First-principles data

crystal, space group, system, method, remark, formation energy from the elements [eV per atom], observed
hexagonal NaBaPdH3, #194, -, MACE-MPA-0 (machine-learned potential), -, -0.45, -
monoclinic ordered GaTe0.25Se0.25S0.5, #8, "nanosheet, 1 layer", MS2, doubtful: it includes the strain energy of another functional's geometry, -0.53, -
orthorhombic La4S3OTe2, #21, -, DFT (PBEsol), -, -2.06, -
cubic ordered InAs0.75P0.25, #215, -, DFT (PBE), -, -0.25, -
hexagonal LaCrGe3, #194, -, optB88-vdW, doubtful: it includes the strain energy of another functional's geometry, -0.44, -
W5Mo2, Fmmm, -, MACE-MPA-0 (machine-learned potential), -, 0.00, -
trigonal ordered K0.5Na1.5TeO3, #147, -, MACE-MPA-0 (machine-learned potential), -, -1.60, -
cubic NbC, #216, -, DFT (PBE), doubtful: it includes the strain energy of another functional's geometry, -0.04, "NbC (cubic, Fm-3m): formation enthalpy -33.6 kcal/mol"
orthorhombic WRuO4, #65, -, DFT (PBE), -, -1.53, -
Ni2GeSi, P21/m, -, DFT (PBEsol), -, -0.48, -
monoclinic ordered ReS1.25Se0.75, #6, -, PET-OMat-S (machine-learned potential), doubtful: it includes the strain energy of another functional's geometry, -0.27, -
orthorhombic Ca3GeO, #74, -, DFT (PBEsol), -, -1.64, -
tetragonal ordered Hf0.25Zr0.5Ti0.25O2, #82, -, r²SCAN+D3(BJ)-ATM, -, -3.66, -
2H-BaCoO3, P63/mmc, -, AM05, doubtful: it includes the strain energy of another functional's geometry, -1.96, -
Cs3KF4, Pm-3m, -, PET-MAD-S 1.6 (machine-learned potential), -, -2.86, -
orthorhombic HgGeSe2, #31, -, LAK, doubtful: it includes the strain energy of another functional's geometry, 0.02, -